Computed values

crystal & system & method & remark & result \\
\hline
CH$_{2}$OH* dissociation to HCHO* + H* on the CoAl(110) surface exposing both Al and Co & - & optB88-vdW//rev-vdW-DF2 & the same calculation in rev-vdW-DF2 missed its lab check & activation barrier from the adsorbed reactant 0.62 eV \\
*MoO$_{2}$Cl$_{2}$ → *MoO$_{2}$Cl + *Cl on Mo$_{3}$Si(110) (Si-terminated) & - & rev-vdW-DF2 & this method missed its lab check; it probably has a faster way to split & activation barrier from the adsorbed reactant 0.30 eV; energy of the transition state relative to the gas-phase reactant -2.67 eV \\
the reaction Al(acac)(CH3)* → Al(CH3)* + acac* on Al-terminated θ-CuAl2(001) & acac: acetylacetonate & rev-vdW-DF2 & this method missed its lab check; the surface itself rearranges & activation barrier from the adsorbed reactant 1.20 eV \\
OH(a) → H(a) + O(a) dissociation step on the Al/Ni-terminated NiAl(110) facet & - & r²SCAN+rVV10//rev-vdW-DF2 & the same calculation in rev-vdW-DF2 missed its lab check & activation barrier from the adsorbed reactant 0.96 eV \\